First-principles data

We ran HSE06-D3(BJ)//r2SCAN+rVV10 on the reaction Hf(C2H5)2* + 2 F* → Hf vacancy + HfF2(C2H5)2(g) at a top Hf atom (originally bonded to 6 F) on HfF4(-111) (surface unit cell of 1.78 nm²) (remark: not checked against measurements) and found that its desorption energy of the etching product is 2.87 eV.
When the reaction Hf(CH3CN)* + 4 F* → Hf vacancy + HfF4(CH3CN)(g) at a top Hf atom (originally bonded to 6 F; already out on the surface, 6.3 Å from its lattice site) on fluorinated m-HfO2(-111) with 18.3 F/nm² (with surface reconstruction, 1.31 nm² surface cell) is calculated with RPBE//r2SCAN+rVV10 (remark: not checked against measurements; the surface has many rebuilt forms, and lower ones may exist; the surface is metastable, as it has a lower form), the desorption energy of the etching product is 0.09 eV.
When the reaction La(Me2amd)2* + Cl* → La vacancy + LaCl(Me2amd)2(g) (Me2amd = N,N'-dimethylacetamidinate) at a top La atom (originally bonded to 8 Cl) on LaCl3(10-10) (1.96 nm² cell) is calculated with HSE06-D3(BJ)//r2SCAN+rVV10 (remark: not checked against measurements), the desorption energy of the etching product is 4.79 eV.
We ran ωB97M-V//r2SCAN+rVV10 on the reaction Al(CH3COO)* + 2 F* → Al vacancy + AlF2(CH3COO)(g) at a top Al atom (originally bonded to 5 F) on 5-fold site of α-AlF3(01-12) (surface unit cell of 1.92 nm²) (remark: not checked against measurements) and found that its desorption energy of the etching product is 6.27 eV.